Q: What does GGA-PBEsol give for Bi2InGaO6 (P-6m2, No. 187) (under an applied pressure of 1.5 GPa)?
A: The electron effective mass is 0.38 electron masses.

Task: estimate the Stillinger-Weber (force field) result for Cd5SSe4 (R3m, No. 160) (ε_biax = +3% in the (001) plane).
Answer: volume 28.3 Å³ per atom

Task: estimate the CHGNet 0.3.0 (machine-learned potential) result for HfTaTi2O8 (Pmmm, No. 47) (ε_biax = +0.5% in the (001) plane).
Answer: volume 11.7 Å³ per atom

Task: estimate the GGA-PBEsol result for Cd2SSe (R3m) (+1.5% biaxial strain in the (0001) plane, other dimensions held) (remark: without LO-TO splitting).
Answer: highest zone-center phonon 253 cm⁻¹

Task: estimate the GGA-PBE result for Mg4SnSiO8 (F-43m, No. 216) (ε_biax = +3% in the (001) plane).
Answer: energy relative to the unstrained cell 12.12 meV/atom and mean in-plane stress, positive in tension 5.961 GPa

Task: estimate the GW (G₀W₀@PBEsol) result for HgCd3S2Se2 (P3m1, No. 156).
Answer: theoretical band gap 0.75 eV

Q: What does GGA-PBEsol give for MgHf2Zr (Pmm2, No. 25)?
A: The density of states within about 0.4 eV of the Fermi level is 1.033 states/eV per atom.

Q: What does PBE+D3(BJ) give for In3As2Sb (Imm2)?
A: The formation energy is -0.13 eV per atom.

Q: What does PBE+D3(BJ) give for BiSbS3 (R3m, No. 160)?
A: The lowest optical phonon at the zone centre (negative if imaginary) is 49.07 cm⁻¹.

Task: estimate the WC result for Ga2AsSb (P3m1, No. 156).
Answer: bulk modulus 58 GPa

Q: What does rev-vdW-DF2 give for MoReSn2S8 (P3m1) (-1.2% uniaxial strain along [11-20])?
A: The density of states within about 0.4 eV of the Fermi level is 0.239 states/eV per atom.

Task: estimate the GFN1-xTB (tight binding) result for GeSi3 (P2/m, No. 10) (ε_biax = +2.4% in the (001) plane).
Answer: volume 23.3 Å³ per atom

Task: estimate the rev-vdW-DF2 result for Sn2Pb2SSe3 (Pm, No. 6) (under an applied pressure of 2 GPa).
Answer: lattice constant a 4.270 Å, lattice constant b 4.238 Å, lattice constant c 11.54 Å, density 7.323 g/cm³ and mean distance to the nearest neighbour 2.770 Å

Task: estimate the GGA-PBEsol result for Fe3Ga (Pm-3m) (on the lattice of Fe3Si).
Answer: magnetic moment 1.64 μB per atom

Task: estimate the PET-OMat-S (machine-learned potential) result for WNiSi4 (C2/m, No. 12).
Answer: formation energy -0.16 eV per atom

Q: What does GGA-PBEsol give for CsCl-type LiAu (ε_biax = +1% in the (111) plane)?
A: The volume is 14.5 Å³ per atom.

Q: What does GFN1-xTB (tight binding) give for In4PAs3 (R3m)?
A: The elastic constant C44 is 13.09 GPa, the Poisson's ratio (Hill average) is 0.373, the Vickers hardness (empirical estimate) is 2.354 GPa, the longitudinal speed of sound in a polycrystal is 3.783 km/s, the transverse speed of sound in a polycrystal is 1.705 km/s and the elastic Debye temperature is 189.2 K.

Q: What does GFN1-xTB (tight binding) give for Si3Sn (P-4m2, No. 115) (ε_biax = -0.8% in the (001) plane)?
A: The lowest optical phonon at the zone centre (negative if imaginary) is 71.64 cm⁻¹.

Q: What does ADP (force field) give for alpha-Zr (P63/mmc, No. 194) (ε_biax = -1.2% in the (0001) plane) (remark: without LO-TO splitting)?
A: The highest zone-center phonon is 180 cm⁻¹.

Task: estimate the PET-OMat-S+D3(BJ) (machine-learned potential) result for BiSb3Se6 (R3m, No. 160) (ε_biax = -4.5% in the (0001) plane).
Answer: volume 26.0 Å³ per atom

Q: What does DFT-LDA give for ZnNiO2 (R-3m)?
A: The theoretical band gap is 0.67 eV.

Task: estimate the PBE+U result for Ag3NiB3O7 (P-1, No. 2).
Answer: volume 12.2 Å³ per atom

Task: estimate the LAK result for wurtzite GaBi (P63mc, No. 186) (under an applied pressure of 2 GPa).
Answer: volume 33.0 Å³ per atom

Task: estimate the rev-vdW-DF2 result for WNb (Pm-3m, No. 221) (remark: without LO-TO splitting).
Answer: highest zone-center phonon 233 cm⁻¹

Q: What does DFT-LDA give for MgCdF4 (Cmmm, No. 65) (ε_biax = +3% in the (010) plane) (remark: without LO-TO splitting)?
A: The highest zone-center phonon is 490 cm⁻¹.

Task: estimate the PBE+U result for MnFeAl4O8 (I-4m2, No. 119).
Answer: magnetic moment 0.07 μB per atom

Task: estimate the GFN1-xTB (tight binding) result for Ga3AlN4 (Pm) (-3% biaxial strain in the (001) plane).
Answer: volume 12.3 Å³ per atom

Task: estimate the WC result for PbTaTe3 (P63/mmc) (at 2 GPa).
Answer: density of states within about 0.2 eV of the Fermi level 0.543 states/eV per atom

Q: What does GGA-PBE give for PrPd2Sb2 (I4/mmm, No. 139)?
A: The spin polarisation near the Fermi level is 80.32 % and the largest spin moment on one atom is 2.300 μB.

Q: What does PET-OMat-S (machine-learned potential) give for InGa2P3 (P3m1, No. 156)?
A: The formation energy is -0.33 eV per atom.

Q: What does SCAN give for stannite-type Cu2MnSnS4?
A: The theoretical band gap is 0.00 eV.
Measurements on Cu2MnSnS4 (I-42m) find a band gap of 1.59 eV (stannite, direct).

Q: What does r2SCAN meta-GGA give for 2H-WSSe (+2% biaxial strain parallel to (0001), zero out-of-plane strain)?
A: The hole mass (harmonic mean over directions) is 0.625 m_e.